Nd<sub>2</sub>NiGeO<sub>6</sub> [#14]
functional: r2SCAN
remark: 4f levels left out
computed band gap: 2.7 eV